Calculated properties

formula & space group & system & theory & V/N [Å³/atom] \\
\hline
SnSrHf2O6 & P4/mmm & at 3 GPa & PET-OMat-S (machine-learned potential) & 14 \\